Computed values

crystal  case  functional  remark  result
a-InGaZnO (In:Ga:Zn = 1:1:4)  O atom (neighbours Ga at 1.87 Å (which has 5 O), Zn at 2.02 Å (4 O), Ga at 2.10 Å (5 O), In at 2.25 Å (5 O)), defect-free quenched configuration #6, spectral broadening 1 eV, measured ZnO peak used as the energy calibration standard  LAK with a full core hole on r2SCAN geometries  not checked against measurements; a learned potential made the glass  O K-edge absorption cross section at the 1st of 3 peaks 0.80 Mb; X-ray absorption cross-section σ at the 2nd of 3 O K-edge peaks 0.76 Mb; O K-edge XAS peak height (absolute cross section, 3rd of 3 peaks) 0.91 Mb
a-InGaZnO (In:Ga:Zn = 4:1:1)  O atom (neighbours Ga at 1.83 Å (which has 4 O), Ga at 2.07 Å (5 O), In at 2.26 Å (6 O), In at 2.45 Å (6 O)), defect-free quenched configuration #6, spectral broadening 1 eV, measured ZnO peak used as the energy calibration standard  r2SCAN with a full core hole  not checked against measurements; a learned potential made the glass  O K-edge absorption cross section at the 1st of 4 peaks 1.05 Mb; X-ray absorption cross-section σ at the 2nd of 4 O K-edge peaks 1.13 Mb; O K-edge XAS peak height (absolute cross section, 3rd of 4 peaks) 0.80 Mb; O K-edge XAS intensity at the top of peak 4 of 4 (as a cross section) 0.58 Mb
indium zinc oxide (amorphous, 2 In per 1 Zn)  O atom (neighbours Zn at 1.98 Å (which has 4 O), In at 2.15 Å (5 O), In at 2.21 Å (6 O), In at 2.22 Å (5 O)), defect-free quenched configuration #8, spectral broadening 1 eV, measured ZnO peak used as the energy calibration standard  r2SCAN with a full core hole  not checked against measurements; a learned potential made the glass  O K-edge absorption cross section at the 1st of 2 peaks 1.01 Mb; X-ray absorption cross-section σ at the 2nd of 2 O K-edge peaks 0.90 Mb
a-InGaZnO (In:Ga:Zn = 1:2:1)  O atom (neighbours Ga at 1.84 Å (which has 4 O), In at 2.02 Å (4 O), In at 2.32 Å (6 O)), defect-free quenched configuration #6, spectral broadening 1 eV, measured ZnO peak used as the energy calibration standard  r2SCAN with half a core hole  not checked against measurements; a learned potential made the glass  O K-edge absorption cross section at the 1st of 5 peaks 1.20 Mb; X-ray absorption cross-section σ at the 2nd of 5 O K-edge peaks 0.72 Mb; O K-edge XAS peak height (absolute cross section, 3rd of 5 peaks) 0.98 Mb; O K-edge XAS intensity at the top of peak 4 of 5 (as a cross section) 0.66 Mb; O K-edge XAS intensity at the top of peak 5 of 5 (as a cross section) 0.55 Mb